DFT results

isolated Ru adatom on Cu(100) under 1.5% biaxial compressive strain | r²SCAN+rVV10 | nearest-neighbor Cu distance at the saddle point of the minimum-barrier hop: 2.36 Å | adatom height at the transition state of the easiest hop, relative to the clean surface's outermost atom: 1.84 Å | q$_{Bader}$(TS), lowest-barrier hop: 0.07 e | adatom spin moment magnitude (Hirshfeld) at the lowest-barrier hopping saddle point: 2.62 Bohr magnetons